ordered CuIn0.5Ga0.5Te2 (I-4), (110) surface, top layer Te, then CuGa, from the bulk band edges by r2SCAN+rVV10 -> ionization potential 4.8 eV
Zn2(BO3)(OH) (P21), (10-2) surface, ending in ZnO over Zn, from the bulk band edges by r2SCAN meta-GGA -> ionization potential 6.7 eV